r²SCAN run on tetragonal Pd5Ni3 (P4/mmm, no. 123) (remark: the crystal is unstable) finished: energy to give off solid Ni = -0.11 eV per Ni atom
r²SCAN run on tetragonal PdNiSi (P4/nmm, no. 129) (remark: the crystal is unstable) finished: energy to give off solid Ni = 0.22 eV per Ni atom